DFT results

- amorphous InGaZnO4 of low density (4.75 g/cm³), O atom (bonded to 4 In; 2.72 Å from the defect) at an O vacancy holding one H (charge -1; as H on metal; the missing O was bonded to 3 In; nearest metals In at 2.0 Å, In at 2.6 Å, In at 2.9 Å, Zn at 3.1 Å and In at 3.6 Å): HSE06 on r²SCAN geometries (remark: such values missed their lab check; a learned potential made the glass; metals trap two of the electrons, and in HSE06 such forms are almost never as stable as charge +1) ¹⁷O NMR quadrupolar coupling parameter C_Q -2.34 MHz